{"formula": "La5Bi4Se", "sg": "Immm", "xc": "r²SCAN+rVV10", "mean Bader charge (La) [e]": 1.56, "mean Bader charge (Bi) [e]": -1.58, "mean Bader charge (Se) [e]": -1.44}